compound	symmetry	functional	result
HfCl$_2$F$_2$	P2/c	r2SCAN+rVV10	static dielectric constant 4.4
LiSn$_3$	I4/mmm	r²SCAN	plasma energy in r2SCAN 6.74 eV; resistivity at 300 K of a square wire 8 nm wide in r2SCAN 40.7 μΩ cm; phonon-limited resistivity at 77 K by Ziman's formula in r2SCAN 7.67 μΩ cm; rise of the phonon-limited resistivity with temperature at 300 K in r2SCAN 0.34 % per K; Drude lifetime of the electrons at 300 K in r2SCAN 3.2 fs; ratio of the highest to the lowest resistivity by direction 1.10